Simulation summary

- MoTe2 (P-6m2), pressurized to 2 GPa: LDA hole effective mass mh* harmonically averaged over directions 2.905 m_0
- CHN5O3 (Cc), -2.4% strain applied along the [001] axis: HSE06+D3 (remark: doubtful) hole effective mass mh* harmonically averaged over directions 4.639 m_0
- Lu3AlO6 (Cmc21), +2.4% biaxial strain in the (100) plane: r2SCAN (remark: doubtful) hole effective mass mh* harmonically averaged over directions 1.837 m_0
- K4Au2PBi (Amm2): r2SCAN (remark: doubtful) hole effective mass mh* harmonically averaged over directions 1.211 m_0
- C4H7I2NS2 (Cc): r2SCAN+D3(BJ) (remark: doubtful) hole effective mass mh* harmonically averaged over directions 4.838 m_0
- CN (Pnnm), pressurized to 16 GPa: LDA hole effective mass mh* harmonically averaged over directions 0.718 m_0
- Y3Ta2N5O2 (I4/mmm), keeping the La3Ta2N5O2 lattice: PBEsol hole effective mass mh* harmonically averaged over directions 0.855 m_0
- BiSCl (Pnma), on the lattice of BiSBr: AM05 hole effective mass mh* harmonically averaged over directions 0.949 m_0